Computed values

Calculations on a Si dopant on a Ga site (SiGa) (site 1 of 2) in Ga2AlAs3 (C2221) (1 in 8) with PET-MAD-S 1.6 (machine-learned potential) yield a substitution energy E_sub of 0.9 eV.
Calculations on a P dopant on a Se site (PSe) (site 6 of 9) in Ti2Sn3SSe9 (P1) (1 in 18) with LDA (remark: doubtful: it includes the strain energy of another functional's geometry) yield a substitution energy E_sub of 1.5 eV.
With HSE06, we obtain for In3Ga2P5 (I-4m2) a calculated bandgap of 1.8 eV.
Calculations on the (101) surface of WFe5Al4 (P4/mmm) (8.5 Å film) with r²SCAN (remark: doubtful: the cell isn't fully relaxed) yield a DOS near E_F (about ±0.2 eV) of 0.609 states/eV per atom, a spin polarisation near the Fermi level of -11.31 % and a highest spin magnetic moment among all atomic sites of 3.009 μ_B.
With PBEsol+SOC, we obtain for U3Si(1 0 1) surface (I4/mcm) (7.3 Å film) a work function Φ of 3.5 eV.
Calculations on the (101) surface of LuAgTe2 (P-421m) (7.7 Å film) with optPBE-vdW (remark: doubtful: it includes the strain energy of another functional's geometry) yield a specific surface energy of 0.5 J m-2.
With r²SCAN, we obtain for Mn2Pd3Ag5Au (Cm) a cell volume per atom of 16 Å³ per atom.
With PBEsol, we obtain for PdNi3In6 (P3m1) a DOS near E_F (about ±0.2 eV) of 0.332 states/eV per atom.
Calculations on a Ni dopant on an Ir site (NiIr) in Ti6IrBi (Pm-3) (1 in 4) with PET-OMat-S (machine-learned potential) yield a substitution energy E_sub of 1.6 eV.
With PBEsol+D3(BJ), we obtain for the (001) surface of AuBiAs (P213) (6.6 Å film) an ionization energy of 4.5 eV.
With MACE-MPA-0 (machine-learned potential), we obtain for a neutral missing Zn atom (VZn) in YZnRhGe2 (I-4m2) (25-atom cell, from the pure elements) a defect formation energy of 0.1 eV.
With GAM, we obtain for NiZrGeAs(1 0 0) surface (P4/nmm) (3.7 Å film) (remark: doubtful) a DOS near E_F (about ±0.2 eV) of 0.651 states/eV per atom.
With HSE06, we obtain for LaNiGe2(0 0 1) surface (Cmcm) (6.3 Å film) a DOS near E_F (about ±0.2 eV) of 0.544 states/eV per atom.
With r²SCAN+SOC, we obtain for Hf4AlC2Se(11-20) surface (P-6m2) (8.3 Å film) a DOS near E_F (about ±0.2 eV) of 0.482 states/eV per atom.
With OFR2, we obtain for a Pd dopant on a Rh site (PdRh) in NbRhPtCu (I-4m2) (1 in 8) (remark: doubtful: it includes the strain energy of another functional's geometry) a substitution energy E_sub of 0.2 eV.
Calculations on Au2Cu2SnSb(1 0 0) surface (I4mm) (8.3 Å film) with HISS (remark: doubtful: it includes the strain energy of another functional's geometry) yield a specific surface energy of 0.8 J m-2.
With PBEsol, we obtain for a nanosheet of ZrPt4S5Se5 (Cm) (2 layers) (remark: doubtful) an ionization energy of 5.5 eV.
Calculations on a Nb dopant on a Ru site (NbRu) in LiAg3Ru2O6 (C2/m) (1 in 6) with HSE06 yield a DOS near E_F (about ±0.4 eV) of 0.004 states/eV per atom, a M_tot per cell of 9 μ_B and a highest spin magnetic moment among all atomic sites of 1.345 μ_B.
With LDA, we obtain for ZnAl(1 0 0) surface (P4/nmm) (12.7 Å film) a DOS near E_F (about ±0.2 eV) of 0.341 states/eV per atom.
Calculations on Se substituting for B in YB6 (Pm-3m) (1 in 24) with LDA yield a DOS near E_F (about ±0.4 eV) of 0.148 states/eV per atom.
Calculations on Pt3In(0001) surface (P63/mmc) (4.6 Å film) with r²SCAN yield a work function Φ of 5.0 eV.
With PBEsol, we obtain for a Sn dopant on an In site (SnIn) in AgInSe2 (R-3m) (1 in 7) a DOS near E_F (about ±0.4 eV) of 0.353 states/eV per atom.
Calculations on Mo4C3(11-20) surface (R3m) (6.0 Å film) with r²SCAN+SOC yield a DOS near E_F (about ±0.2 eV) of 0.568 states/eV per atom.
With PET-OMAD-S (machine-learned potential), we obtain for a neutral W interstitial (W(i)) in NbWIrO9 (P3) (36-atom cell, from the pure elements) a defect formation energy of -6.7 eV.
With PBEsol, we obtain for a neutral P interstitial in Ga6NP5 (C222) (24-atom cell) a M_tot per cell of 1 μ_B and a highest spin magnetic moment among all atomic sites of 0.130 μ_B.
With r²SCAN, we obtain for Hf3ZrRh2(1 1 0) surface (P4/mmm) (9.2 Å film) a DOS near E_F (about ±0.2 eV) of 0.720 states/eV per atom.
Calculations on the (101) surface of YV2Al4 (I4/mmm) (4.1 Å film) with r²SCAN yield a specific surface energy of 1.8 J m-2.
With LDA, we obtain for a neutral missing K atom (VK) in Cs3KS2 (P-4m2) (24-atom cell, from the pure elements) (remark: doubtful: it includes the strain energy of another functional's geometry) a defect formation energy of 2.6 eV.
With r²SCAN+SOC, we obtain for a Ta dopant on a vanadium site (Ta(V)) in AlB2-type VB2 (1 in 8) a substitution energy E_sub of 0.5 eV.
Calculations on MoRh5Ga4(1 1 0) surface (P4/mmm) (8.1 Å film) with PBEsol yield a specific surface energy of 1.9 J m-2.
With SCAN+rVV10, we obtain for Pd2NiAu (R-3m) a DOS near E_F (about ±0.2 eV) of 0.450 states/eV per atom, a mean magnitude of the group velocity on the Fermi surface of 6.544 10⁵ m/s, a spin polarisation near the Fermi level of -34.24 % and a highest spin magnetic moment among all atomic sites of 1.237 μ_B.
Calculations on a Ge dopant on a Ga site (GeGa) in a sheet of GaAlSe3 (1 in 6) with PBEsol (remark: doubtful) yield an electron affinity χ of 4.9 eV.